When Al2Bi2BaO7 (R32) (+1.5% (0001) biaxial strain) is calculated with DFT (r2SCAN) (remark: without LO-TO splitting), the highest Γ-point phonon frequency is 947 cm-1. We ran DFT (r2SCAN) on ordered FrCs0.5K1.5I3 (C2/m) and found that its mean distance between the iodine site and the 6 closest atoms is 3.749 Å. We ran PBEsol+DMFT on NbAu5 (P2/m) and found that its computed band gap is 0.00 eV. We ran MS-B86bl on ZrHfSiP (R3m) and found that its D(E) averaged from about 0.2 eV below to about 0.2 eV above EF is 0.712 states/eV per atom and its average electron speed at the Fermi level is 3.030 10⁵ m/s.